Simulation summary

crystal & symmetry & system & method & result \\
\hline
Zr2PtNiSi2 & R3m & - & PBEsol & elastic stiffness c33 273.7 GPa; elastic stiffness c44 75.69 GPa; VRH Poisson's ratio 0.299; polycrystalline P-wave velocity 5.776 km/s; shear sound speed (polycrystalline) 3.094 km/s; Debye temperature from elastic constants 397.7 K \\
MnPd4Ag & P-1 & on the lattice of MnPd4Cu & PBEsol & net magnetic moment μ 0.0 μB/atom \\
PtTl2F6 & P-3m1 & +1.5% uniaxial strain along [1-100] & PBEsol & reflectance at 589 nm 13.78 %; refractive index at a wavelength of 589 nm 2.181; k at 589 nm 0.003; refractive index at a wavelength of 193 nm 2.687; k at 193 nm 1.097 \\
orthorhombic In2AlSc3F14 & Imm2 & - & PET-MAD-S 1.6 (machine-learned potential) & ΔEf -3.7 eV atom⁻¹ \\
trigonal Al4In2Sb3As3 & P3m1 & - & LDA & ΔEf -0.2 eV atom⁻¹ \\
rhombohedral Cr3S4 & R-3 & at a pressure of 2 GPa & LDA & DOS within ~0.4 eV of EF 0.672 states/eV per atom \\
monoclinic Ni3Pd3Fe2 & Pm & (001) biaxial strain, ε = +0.75% & PBEsol & volume 12 Å³/atom \\
tetragonal PtCo3Ni3Mn & P4mm & - & optB88-vdW & DOS within ~0.2 eV of EF 0.997 states/eV per atom; spin polarisation near the Fermi level -52.11 %; highest spin moment of any atom 3.151 Bohr magnetons \\